Simulation summary

Crystal, System, Functional, Remark, "Modification-induced vacuum level shift, measured against the potential deep inside the slab [eV]"
"HF-exposed a-HfO2 (initially 6.7 OH/nm²), HF uptake 6.7 nm⁻²", cell area 1.20 nm², r2SCAN+rVV10, "a rebuilt layer, which a real surface needn't reach; one patch of a glass that a learned potential made", 0.86